Computed values

Calculations on CuO4Rb2V in #31 with HSE06 yield a computed band gap Eg of 4.46 eV.
Calculations on ordered CaZr0.5Ti0.5SiO5 in #2 with PBE0 yield a computed band gap Eg of 5.85 eV.
Calculations on N8Sc3Zr5 in #166 with r²SCAN yield a computed band gap Eg of 0.00 eV.
With an optimally tuned hybrid with spin-orbit coupling, we obtain for cadmium diarsenide in #98 a computed band gap Eg of 0.90 eV. Measurements on it find a band gap of 1.0 eV (tetragonal).
Calculations on cubic hafnium(IV) oxide with HSE06 yield a computed band gap Eg of 5.43 eV. In the lab, HfO2 (amorphous) shows a band gap of 5.7 eV (electron energy loss spectroscopy).
With HSE06, we obtain for Ba3O6RuSc in #167 a computed band gap Eg of 1.82 eV.
With r2SCANh, we obtain for Bi3AlO6 in Cmc21 a computed band gap Eg of 3.80 eV.
With DD-r2SCANH with spin-orbit coupling, we obtain for GaLa3O6 in #36 a computed band gap Eg of 6.49 eV.